a-InGaZnO (In:Ga:Zn = 1:3:6), O atom (bonded to 3 Ga; 2.71 Å from the defect) at interstitial H (charge -1; as a hydroxyl; nearest metals Zn at 2.5 Å, Zn at 2.6 Å, Zn at 2.7 Å, Ga at 2.8 Å and Ga at 2.8 Å) by HSE06 on r2SCAN geometries (remark: such values missed their lab check; a learned potential made the glass; metals trap two of the electrons, and in HSE06 such forms are almost never as stable as charge +1) -> ¹⁷O quadrupolar coupling constant C_Q 5.98 MHz
BPSG dielectric containing three boron and two phosphorus atoms per 14 silicon atoms (represented by Si28B6P4O75), reaction P-O + HF → P-F + H-O of one molecule with one P-O bond, in the product state for a representative 1.56 Å P–O bond, attacked P coordinated by 4 O, leaving O by 1 P and 1 Si at 151° to the bond by r2SCAN+rVV10 (remark: the glass is a bond-switching model) -> Bader charge on the attacked P atom 3.79 e, Bader effective charge of the departing O atom -1.51 e, Bader charge of the molecule-derived F -0.81 e, AIM charge on the hydrogen atom being transferred 0.70 e
pristine Ru(0001) compared with an amorphous Si3N4 surface carrying 4.3 NH2 and 4.3 NH groups per nm², initial uptake of tetrakis(dimethylamido)titanium after the inhibitor bis(dimethylamino)dimethylsilane (100 Pa; a layer with a one-molecule gap in each cell wherever it stays), precursor partial pressure 10 Pa by transition-state theory on rev-vdW-DF2//r2SCAN+rVV10 (no better than guessing on published processes) (remark: this method missed its lab check on sticking probabilities; first steps on ideal surfaces, not a film's selectivity; one patch of a glass that a learned potential made; the slab has a lower form; this approach missed its lab check on selectivity; uptake on Ru(0001) may be too high) -> log10 of the relative uptake rate on Ru(0001) versus Si3N4 at 150 °C -0.1, log10 of the relative uptake rate on Ru(0001) versus Si3N4 at 250 °C -0.6, log10 of the relative uptake rate on Ru(0001) versus Si3N4 at 350 °C -0.9
gaseous RuH2(CO)2, name: dicarbonyldihydridoruthenium by binary-encounter-Bethe (BEB) theory on Hartree-Fock orbitals with an ωB97M-V threshold (remark: not checked against measurements; Hartree-Fock's electronic state may differ from DFT's) -> electron-impact TICS at 70 eV 11.5 Å², electron-impact TICS at 100 eV 11.5 Å², electron-impact TICS at 200 eV 9.66 Å², electron-impact TICS at 500 eV 5.93 Å², electron-impact TICS at 1000 eV 3.67 Å²
a-InGaZnO (In:Ga:Zn = 1:3:2), O atom (bonded to 1 In, 1 Ga and 1 Zn; to 1 In, 2 Ga and 1 Zn without the defect; 3.07 Å from the defect) at an O vacancy (charge +2; the missing O was bonded to 1 In, 1 Ga and 1 Zn; nearest metals Zn at 2.4 Å, In at 2.5 Å, Ga at 2.8 Å, Zn at 3.1 Å and Zn at 3.3 Å) by HSE06 on r2SCAN geometries (remark: such values missed their lab check; a learned potential made the glass) -> ¹⁷O quadrupolar coupling constant C_Q -3.82 MHz
antipolar orthorhombic Pbca ZrO2 with cation fractions of 3.12% indium and 3.12% niobium, 0 GPa, Zr30InNbO64 quasirandom supercell, single configuration by HSE06 on r2SCAN+rVV10 geometries (remark: not checked against measurements) -> energy difference from the polar Pca2_1 phase, E − E(Pca2_1) -6.9 meV per formula unit
interstitial Mo solute atom in amorphous Si:H with c_H = 10 at.%, net charge 0, mean of per-cell minimum-energy sites by r2SCAN+rVV10 on r2SCAN geometries (remark: not checked against measurements; a learned potential made the glass; the glass settled further in some cells) -> incorporation energy with respect to bulk Mo 0.34 eV, solution energy (atomic Mo reference) -5.64 eV
gaseous FeOF, name: fluorooxoiron by ωB97M-V//ωB97X-D3(BJ) (remark: not checked against measurements; a ground state's spin is unsure) -> EA (vertical) 2.47 eV, EA_ad 2.54 eV
O_N at the 180° (21-30) domain wall in wurtzite GaN, IDB* structure, kink-kink separation 2.5 cells, kink-mediated wall motion using the existing kinks, defect charge state q = +1, areal density 1/(87 Å²) on the wall by HSE06 on r2SCAN+rVV10 geometries (remark: not checked against measurements) -> energy barrier for moving the defect-free domain wall over the same wall area 1.137 eV
gaseous MeCH=NH, name: ethanimine by CCSD(T)//ωB97X-D3(BJ) -> IP_vert 10.29 eV, IE_ad 9.50 eV
otherwise clean 2×1-reconstructed Si(001) under an in-plane strain of −1.5%, reaction BH2* → BH* + H* (decomposition of an adsorbed fragment; the group's H moves to a surface Si atom that is three or more bonds from its site, and its B atom bonds to a surface Si atom that is two bonds from its site) at the two atoms of one dimer (Si-BH2 and Si-H), surface cell area 2.29 nm² by rev-vdW-DF2//r2SCAN+rVV10 (remark: r2SCAN+rVV10 missed its lab check on barriers; a lower path may exist; a state with two lone dangling bonds may have a lower, spin-polarized form; the surface rearranged as it relaxed) -> Ea (relative to the path's starting point) 1.70 eV, ΔE‡_rev 1.90 eV
loss of one H atom from adsorbed CH3CHCH3 to the Ni/Si-terminated NiSi(111) surface, leaving CH3CCH3* and H* by RPBE//rev-vdW-DF2 (remark: the barrier may be too low, as DFT didn't follow the whole path) -> activation barrier relative to the adsorbed reactant 1.53 eV